Calculated properties

r2SCAN+D3(BJ) run on orthorhombic Cu6AlGe in Pmm2 finished: mean density of states in a window of roughly ±0.2 eV centred on E_F = 0.265 states/eV per atom
PBEsol run on monoclinic PdNiGeSi in Pm finished: mean density of states in a window of roughly ±0.2 eV centred on E_F = 0.270 states/eV per atom